Simulation summary

hexagonal wurtzite CdS (P6₃mc) containing 5.5×10²⁰ In per cm³ on Cd sites, 2.78% of them, neutral dopants in a periodic supercell, lattice constants fixed at the undoped r2SCAN+rVV10 values, without SOC by TASK on r2SCAN geometries (remark: the same calculation in HSE06 missed its lab check) → calculated bandgap shift upon doping, measured between the host-like band edges -0.122 eV
Se-doped InAlP2 (P4̅m2), 1.56% Se_P, 3.4×10²⁰ cm⁻³, ordered-alloy model without spin-orbit coupling, periodic arrangement of neutral dopant atoms, undoped bulk r2SCAN cell dimensions by LAK on r2SCAN geometries (remark: the same calculation in HSE06 missed its lab check) → calculated bandgap shift upon doping, measured between the host-like band edges -0.013 eV